First-principles data

Within r²SCAN ΔSCF on r²SCAN+rVV10 geometries, a Br atom (in a molecule with no bond to the surface; bonded to 3 F) of intact adsorbed BrF3 on silanol-terminated SiO<sub>2</sub> (α-cristobalite, (101) face) with 4.9 single ≡Si–OH sites per nm² (at a coverage of 0.61/nm²) (remark: not checked against measurements) is found to have an initial-state part of the Br 3d5/2 shift (relative to Br bonded to 3 F in gaseous BrF3) of -0.10 eV.